First-principles data

r²SCAN predicts that neutral V_Si (site 6 of 6) in rhombohedral SnSi3C in R3m (40-atom cell, from the pure elements) has a formation energy of -0.63 eV.

r²SCAN gives neutral V_Te (site 2 of 2) in trigonal NbWSe3Te in P3m1 (48-atom cell, from the pure elements) (remark: doubtful: it includes the strain energy of another functional's geometry) a formation energy of 2.06 eV.

HSE06 predicts that a neutral S vacancy (next to 1 Ag and 3 Ti) in Ti3Ag3S8 in R-3m (28-atom cell, from the pure elements) (remark: doubtful: it includes the strain energy of another functional's geometry) has a formation energy of 2.39 eV.

r2SCAN+D3(BJ) predicts that neutral V_Ru (4-fold site) in hexagonal zirconium ruthenium phosphide (ZrRu6P4) in P-6m2 (33-atom cell, from the pure elements) has a formation energy of 1.62 eV.

PET-OMat-S+D3(BJ) (machine-learned potential) predicts that a neutral H vacancy (12-fold site) in Ca4Mg3H14 in P-62m (63-atom cell, from the pure elements) has a formation energy of 1.02 eV.

PET-OMat-S (machine-learned potential) predicts that a neutral Al vacancy (next to 1 As and 3 P) in Ga2AlPAs2 in P3m1 (48-atom cell, from the pure elements) has a formation energy of 4.15 eV.

r²SCAN predicts that neutral C_i in tetragonal ScAsSe in I4/mmm (30-atom cell, from the pure elements) (remark: doubtful) has a formation energy of 4.21 eV.

rVV10 gives neutral Sn_Pt (next to 3 S and 3 Se) in monoclinic SnPt3S3Se5 in Pm (24-atom cell, from the pure elements) a formation energy of 0.12 eV.

HSE06 gives neutral V_Ni (site 4 of 4) in monoclinic Co-Ni compound Co3Ni7 in C2/m (30-atom cell, Ni-rich) (remark: doubtful: it includes the strain energy of another functional's geometry) a formation energy of 1.66 eV.

SevenNet-l3i5 (machine-learned potential) predicts that a neutral Ca vacancy in CaLaCuTe3 in Cmcm (36-atom cell, from the pure elements) has a formation energy of 3.15 eV.

MACE-MPA-0 (machine-learned potential) predicts that a neutral Se vacancy (next to 1 Ag) in CaLaAgSe3 in P21/m (24-atom cell, from the pure elements) has a formation energy of 3.35 eV.

rVV10 predicts that neutral V_H (site 1 of 3) in triclinic Be2H3BO5 in P1 (33-atom cell, from the pure elements) has a formation energy of 3.08 eV.

TM predicts that neutral V_Pb (site 1 of 2) in rhombohedral lead hafnium tin oxide (Pb2HfSnO6) in R3 (30-atom cell, from the pure elements) has a formation energy of 4.48 eV.

MACE-MPA-0 (machine-learned potential) gives a neutral I interstitial in Cs2ThBr5I in I4mm (36-atom cell, from the pure elements) a formation energy of 0.68 eV.

GGA-PBEsol gives neutral V_Ti (next to 1 N and 2 O) in tetragonal Ti8N4O in P-4m2 (26-atom cell, from the pure elements) a formation energy of 2.74 eV.

BEEF-vdW gives a neutral Zn-on-Ti antisite in MgTi2Pt2CuZn2 in P-4m2 (32-atom cell, from the pure elements) (remark: doubtful: it includes the strain energy of another functional's geometry) a formation energy of 0.78 eV.

r²SCAN gives a neutral Al-on-Fe antisite in WFe4Al in F-43m (24-atom cell, from the pure elements) a formation energy of -0.42 eV.

r2SCAN+SOC gives neutral V_Ta (3-fold site) in hexagonal Ta4B3Sn in P6_3/mmc (48-atom cell, from the pure elements) (remark: doubtful: it includes the strain energy of another functional's geometry) a formation energy of 3.57 eV.

HSE06 predicts that neutral V_Te (site 2 of 2) in orthorhombic ordered Hg0.5Zn0.5Te in C222 (24-atom cell, from the pure elements) (remark: doubtful: it includes the strain energy of another functional's geometry) has a formation energy of 2.11 eV.

r²SCAN gives neutral V_Ir in rhombohedral Zr-Ir-Co compound Zr2IrCo in R-3m (32-atom cell, from the pure elements) a formation energy of 2.82 eV.

r²SCAN gives neutral Cd_Zn (site 2 of 2) in monoclinic magnesium cadmium zinc selenide (Mg3CdZn2Se6) in Cm (36-atom cell, from the pure elements) a formation energy of 0.10 eV.

LDA gives a neutral F interstitial in NbVF6 in Fm-3m (32-atom cell, from the pure elements) (remark: not the ground state; doubtful: it includes the strain energy of another functional's geometry) a formation energy of -1.97 eV.

vdW-DF predicts that a neutral Hf interstitial in Li2CaHfF8 in I-4 (24-atom cell, from the pure elements) (remark: doubtful: it includes the strain energy of another functional's geometry) has a formation energy of 6.11 eV.

GGA-PBEsol gives neutral V_Ba in orthorhombic barium strontium titanium oxide (Ba2SrTi3O9) in Cmm2 (30-atom cell, from the pure elements) a formation energy of 8.91 eV.